First-principles data

LiNaO4PdZn in P2/m, No. 10 by vdW-DF => formation energy -1.39 eV atom⁻¹
ordered Sr0.5Ca0.5I2 in P2/m, No. 10, two-dimensional crystal, thickness of 2 layers by PBEsol+D3 => VBM depth below vacuum 6.73 eV
D022 vanadium trialuminide in I4/mmm, No. 139, Mg_{Al} (site 1 of 2), sublattice concentration 1/27 by DFT-PBEsol => near-Fermi-level density of states (DOS, window half-width ≈ 0.4 eV) 0.336 states/eV per atom
IrO2 in Pa-3, Cd substituting for Ir, 1 in 16 by DFT-PBEsol => substitutional energy 0.31 eV